formula  system  functional  remark  result
otherwise clean germanium (001)-(2×1) surface  reaction SiH2* → SiH* + H* (decomposition of an adsorbed fragment; the group's H moves to a surface Ge atom that is two bonds from its site) bridging the two atoms of one dimer (Ge and Ge), surface cell area 2.56 nm²  r2SCAN+rVV10  -  H-Ge distance at the transition state (a bond that the reaction forms) 1.73 Å; Si-H distance at the transition state (a bond that the reaction breaks) 2.11 Å; lower bound on the transition state's imaginary frequency 819 cm-1
amorphous SiO2 after drying, with exposed, strained Si and a free OH coverage of 1.4 per nm²  reaction O-H* + Ge2H6 → O-GeH3* + GeH4, 1.45 nm² surface unit cell  r2SCAN+rVV10  one patch of a glass that a learned potential made; the slab has a lower form  H-Ge distance at the transition state (a bond that the reaction forms) 2.15 Å; Ge-O distance at the transition state (a bond that the reaction forms) 2.03 Å; O-H distance at the transition state (a bond that the reaction breaks) 1.04 Å; Ge-Ge distance at the transition state (a bond that the reaction breaks) 2.95 Å; lower bound on the transition state's imaginary frequency 234 cm-1
Ge-terminated Si(001)-(2×1), clean apart from the reaction site, with Ge as the top atomic layer  reaction AsH2* → AsH* + H* (decomposition of an adsorbed fragment; the group's H moves to a surface Ge atom that is three or more bonds from its site, and its As atom bonds to a surface Ge atom that is two bonds from its site) at the two atoms of one dimer (Ge-AsH2 and Ge-H), surface cell area 2.36 nm²  r2SCAN+rVV10  other bonds change too; the saddle covers only part of the step  H-Ge distance at the transition state (a bond that the reaction forms) 1.79 Å; As-Ge distance at the transition state (a bond that the reaction forms) 3.57 Å; As-H distance at the transition state (a bond that the reaction breaks) 2.06 Å; lower bound on the transition state's imaginary frequency 924 cm-1
H/Si(100)-(2×1) at one H per dimer atom  reaction Si-H* + Ge2H6 → Si-GeH3* + GeH4, 1.18 nm² surface unit cell  r2SCAN+rVV10  -  H-Ge distance at the transition state (a bond that the reaction forms) 1.72 Å; Ge-Si distance at the transition state (a bond that the reaction forms) 3.00 Å; Si-H distance at the transition state (a bond that the reaction breaks) 1.78 Å; Ge-Ge distance at the transition state (a bond that the reaction breaks) 2.86 Å; lower bound on the transition state's imaginary frequency 441 cm-1